Calculated properties

trigonal scandium yttrium lutetium oxide ScY2LuO6 in P3m1, No. 156 | HSE | cell volume per atom: 12.7 Å3/atom
tetragonal indium aluminum antimonide In3AlSb4 in P-4m2, No. 115 | r²SCAN | enthalpy of formation: -0.24 eV per atom